{"compound": "GaAlO3", "space_group": "R3c", "method": "LDA", "formation energy per atom [eV per atom]": -2.84}
{"compound": "GaAlNAs", "space_group": "Pmn21", "method": "MACE-MPA-0 (machine-learned potential)", "B0 [GPa]": 78}
{"compound": "VCu3", "space_group": "Pm-3m", "system": "on the lattice of VIr3", "method": "TM", "electronic DOS in a window of about ±0.2 eV centered on the Fermi energy [states/eV per atom]": 0.649, "average Fermi velocity [10⁵ m/s]": 3.523, "degree of spin polarisation around EF [%]": -3.86, "highest spin moment of any atom [μB]": 2.225}
{"compound": "TaAgGa", "space_group": "P4/nmm", "method": "PET-MAD-S 1.6 (machine-learned potential)", "B0 [GPa]": 121}
{"compound": "ZnTe", "space_group": "P6422", "system": "+2.25% shear strain between [0001] and [1-100]", "experimental value": "unstrained ZnTe (F-43m): band gap = 2.26 eV (bulk)", "method": "HLE17", "computed band gap Eg [eV]": 0.88}
{"compound": "La3As2S", "space_group": "P-3m1", "method": "revTPSS", "electronic DOS in a window of about ±0.2 eV centered on the Fermi energy [states/eV per atom]": 0.317}
{"compound": "MoIr3", "space_group": "Pm-3m", "method": "PBEsol+DMFT", "maximum long-time d-shell magnetic moment in the paramagnetic phase [μB]": 0.210, "max. d-shell μ_inst [μB]": 1.775, "quasi-particle mass in units of the bare band mass": 1.095}
{"compound": "In2GaBSb3P", "space_group": "Pmm2", "method": "r2SCAN", "crystallographic density Dx [g/cc]": 5.521, "average nearest-neighbor distance [angstrom]": 2.412, "lattice parameter along the a axis [angstrom]": 4.146, "unit cell dimension b [angstrom]": 8.379, "cell parameter along the c axis [angstrom]": 6.117, "avg. NN distance (Sb) [angstrom]": 2.344}